{"compound": "VIr2Zn2", "space_group": "Cmmm", "method": "r2SCAN + SOC", "magnetocrystalline anisotropy coefficient [MJ/m³]": 1.05, "E_MAE [meV per magnetic atom]": 0.47}
{"compound": "CrFe", "space_group": "P4/nmm, No. 129", "method": "r2SCAN + SOC", "magnetocrystalline anisotropy coefficient [MJ/m³]": -1.31, "E_MAE [meV per magnetic atom]": -0.10}
{"compound": "BiIrO4", "space_group": "C2/c, No. 15", "system": "193Ir Mössbauer spectrum", "method": "r2SCAN", "electric quadrupole splitting at the iridium nucleus [mm/s]": 2.73, "Vzz(Ir) [×10²¹ V/m²]": 16.8, "ηQ(Ir)": 0.58}
{"compound": "Y2AuSi", "space_group": "Amm2, No. 38", "method": "r2SCAN", "Vzz(Au) [×10²¹ V/m²]": 13.3, "ηQ(Au)": 0.78, "magnitude of the Au quadrupole coupling constant [MHz]": 176, "highest zero-field quadrupole resonance frequency of the Au nuclei [MHz]": 96.5}